Calculated properties

the reaction MoO2(acac)2(g) + 2 O2(g) → Mo(s) + 10 CO(g) + 7 H2(g) (acac: acetylacetonate) was studied in ωB97M-V with measured sublimation enthalpies (remark: this method missed its lab check), where its heat of reaction at 298 K (ΔH) equals 1.21 eV.
the reaction Ru(C6H6)(chd)(g) + 12 O2(g) → Ru(s) + 12 CO2(g) + 7 H2(g) (chd: 1,3-cyclohexadiene) was studied in ωB97M-V with measured sublimation enthalpies (remark: this method missed its lab check), where its heat of reaction at 298 K (ΔH) equals -50.71 eV.